First-principles data

With r2SCAN, we obtain for γ-TiAl (space group P4/mmm) a r2SCAN work of adhesion to Cu(001) of 3.50 J/m^2 and a Wad/W_coh with Cu(001) (r2SCAN) of 1.001.